PBEsol ΔSCF on r2SCAN geometries predicts that a Hf atom (bonded to 4 O at 1.99 to 2.26 Å and 1 Ti at 3.10 Å; 2.5 Å into the monoclinic HfO2(001) from the electrode's outer plane) in a stack of TiN(111)/m-HfO₂(001)/TiN(111) stack (remark: atoms' shifts narrowly missed their lab check; one small model of the interface; a final state screened by an electron from the metal, up to 1 eV under the poorly screened one; the oxide's binding energies are probably too high) has a Hf 4f binding-energy shift from gaseous HfF₄ (Fermi-level reference for the solid, vacuum-level reference for the gas) of -9.17 eV. PBEsol ΔSCF on r2SCAN geometries gives a Hf atom (bonded to 6 O at 1.95 to 2.74 Å and 1 F at 2.23 Å; bonded to the added F; 3.2 Å into the orthorhombic Hf0.5Zr0.5O2 from the electrode's outer plane that the polarization points away from) at F on O's site (1.9 Å into the orthorhombic Hf0.5Zr0.5O2 from the electrode's outer plane that the polarization points away from) in a stack of orthorhombic Hf0.5Zr0.5O2 between W(001) electrodes with 6.0 more O per nm² (remark: atoms' shifts narrowly missed their lab check; one small model of the interface; the stack has a lower, rebuilt form; the oxide's binding energies are probably too high) a Hf 4f binding-energy shift from gaseous HfF₄ (Fermi-level reference for the solid, vacuum-level reference for the gas) of -8.58 eV. LAK ΔSCF on r2SCAN geometries gives a Hf atom (bonded to 4 O at 1.98 to 2.29 Å, 1 Al at 2.91 Å and 1 Ti at 3.27 Å; 2.6 Å into the monoclinic HfO2(001) from the electrode's outer plane) in a stack of metal-insulator-metal stack (monoclinic HfO₂(001), Ti₃AlC(001) electrodes) (remark: atoms' shifts narrowly missed their lab check; one small model of the interface; the stack's own moments are left out; a final state screened by an electron from the metal, up to 1 eV under the poorly screened one; the oxide's binding energies are probably too high) a Hf 4f binding-energy shift from gaseous HfF₄ (Fermi-level reference for the solid, vacuum-level reference for the gas) of -8.92 eV. r2SCAN ΔSCF gives a Hf atom (bonded to 5 O at 2.02 to 2.50 Å and 1 W at 2.92 Å; 2.5 Å into the monoclinic HfO2(010) from the electrode's outer plane) in a stack of monoclinic HfO2(010) between W(110) electrodes (remark: atoms' shifts narrowly missed their lab check; one small model of the interface; a final state screened by an electron from the metal, up to 1 eV under the poorly screened one; the oxide's binding energies are probably too high) a Hf 4f binding-energy shift from gaseous HfF₄ (Fermi-level reference for the solid, vacuum-level reference for the gas) of -9.77 eV.